Calculated properties

crystal; space group; theory; result; expt.
Sc4As3Te; Cmmm; MACE-MPA-0 (machine-learned potential); "shear modulus (Hill average) 54.44 GPa; Young's modulus (Hill average) 132.2 GPa; Poisson's ratio (Hill average) 0.214; longitudinal speed of sound in a polycrystal 5.437 km/s; transverse speed of sound in a polycrystal 3.278 km/s; elastic Debye temperature 386.2 K"; -
MoPt2Co intermetallic; P4/mmm; EAM (force field); "shear modulus (Hill average) 49.41 GPa; Young's modulus (Hill average) 137.4 GPa; elastic constant C11 320.9 GPa; elastic constant C12 141.6 GPa; elastic constant C13 193.8 GPa; elastic constant C33 211.4 GPa"; -
TaNb6Zn intermetallic; Pm-3; MACE-MPA-0 (machine-learned potential); "shear modulus (Hill average) 57.55 GPa; Young's modulus (Hill average) 153.0 GPa; elastic constant C11 248.2 GPa; elastic constant C12 100.2 GPa; elastic constant C44 48.61 GPa; Poisson's ratio (Hill average) 0.330"; -
Rb2CaThTe4 (rubidium calcium thorium telluride); P2/m; MACE-MPA-0 (machine-learned potential); "shear modulus (Hill average) 14.35 GPa; Young's modulus (Hill average) 36.01 GPa; Poisson's ratio (Hill average) 0.254; longitudinal speed of sound in a polycrystal 2.979 km/s; transverse speed of sound in a polycrystal 1.710 km/s; elastic Debye temperature 164.9 K"; -
TiZr2N (titanium zirconium nitride); Immm; PET-MAD-S 1.6 (machine-learned potential); "shear modulus (Hill average) 76.54 GPa; Young's modulus (Hill average) 189.8 GPa; Poisson's ratio (Hill average) 0.240; longitudinal speed of sound in a polycrystal 6.135 km/s; transverse speed of sound in a polycrystal 3.589 km/s; elastic Debye temperature 460.2 K"; -
Cu2CdSnTe3S; Cm; DFT (PBEsol); "shear modulus (Hill average) 20.74 GPa; Young's modulus (Hill average) 55.34 GPa; highest zone-centre vibration of the computed cell 287.4 cm⁻¹; energy of mixing from Cu2CdSnTe4 and Cu2CdSnS4 in the I-42m structure 16.63 meV/atom; Poisson's ratio (Hill average) 0.334; longitudinal speed of sound in a polycrystal 3.744 km/s"; -
Rb2Pt intermetallic; Fm-3m; MACE-MPA-0+D3(BJ) (machine-learned potential); "shear modulus (Hill average) 4.60 GPa; Young's modulus (Hill average) 12.06 GPa; elastic constant C11 20.87 GPa; elastic constant C12 5.51 GPa; elastic constant C44 3.22 GPa; Poisson's ratio (Hill average) 0.311"; -
HfIr2In; P4/mmm; PET-OMat-S (machine-learned potential); "shear modulus (Hill average) 81.65 GPa; Young's modulus (Hill average) 215.3 GPa; elastic constant C11 281.6 GPa; elastic constant C12 153.4 GPa; elastic constant C13 149.7 GPa; elastic constant C33 308.8 GPa"; -
Cs3Au2I; Immm; MACE-MPA-0+D3(BJ) (machine-learned potential); "shear modulus (Hill average) 4.43 GPa; Young's modulus (Hill average) 11.59 GPa; Poisson's ratio (Hill average) 0.308; longitudinal speed of sound in a polycrystal 1.752 km/s; transverse speed of sound in a polycrystal 0.923 km/s; elastic Debye temperature 84.00 K"; -
Ga6AsSb5; P3m1; DFT (PBEsol); "shear modulus (Hill average) 31.36 GPa; Young's modulus (Hill average) 78.71 GPa; elastic constant C11 100.3 GPa; elastic constant C12 33.75 GPa; elastic constant C13 26.74 GPa; elastic constant C33 106.5 GPa"; -
HfTeH2; I4mm; PET-OMat-S (machine-learned potential); "shear modulus (Hill average) 57.88 GPa; Young's modulus (Hill average) 139.9 GPa; elastic constant C11 214.8 GPa; elastic constant C12 17.14 GPa; elastic constant C13 31.94 GPa; elastic constant C33 138.2 GPa"; -
CsPtO6I; P312; DFT (PBEsol); "shear modulus (Hill average) 23.16 GPa; Young's modulus (Hill average) 60.97 GPa; elastic constant C11 148.8 GPa; elastic constant C12 76.95 GPa; elastic constant C13 19.40 GPa"; -
Ba2SnNbO6; Fm-3m; MACE-MPA-0 (machine-learned potential); "shear modulus (Hill average) 71.22 GPa; Young's modulus (Hill average) 166.6 GPa; elastic constant C11 185.7 GPa; elastic constant C12 33.07 GPa; elastic constant C44 68.02 GPa; Poisson's ratio (Hill average) 0.169"; -
BaO (barium oxide); F-43m; DFT (PBEsol); "shear modulus (Hill average) 9.78 GPa; Young's modulus (Hill average) 27.67 GPa; energy relative to the P63/mmc structure 63.32 meV/atom; Poisson's ratio (Hill average) 0.415"; BaO (rock salt, Fm-3m): shear modulus 36.7 GPa (280 K, adiabatic, Hill average of single-crystal constants, ultrasonic pulse), Poisson's ratio 0.256 (single crystal, 298 K, Hill average from single-crystal constants, ultrasonic pulse)
Cd4Zn2S3Se3; P3m1; MACE-MPA-0 (machine-learned potential); "shear modulus (Hill average) 16.51 GPa; Young's modulus (Hill average) 44.48 GPa; elastic constant C11 69.02 GPa; elastic constant C12 39.22 GPa; elastic constant C13 31.71 GPa; elastic constant C33 93.08 GPa"; -
LaPdBi; F-43m; r2SCAN meta-GGA; "shear modulus (Hill average) 34.90 GPa; Young's modulus (Hill average) 90.89 GPa; elastic constant C11 134.4 GPa; elastic constant C12 47.66 GPa; elastic constant C44 30.16 GPa"; Young's modulus 83 GPa (half-Heusler, polycrystal, spark plasma sintered, PEM)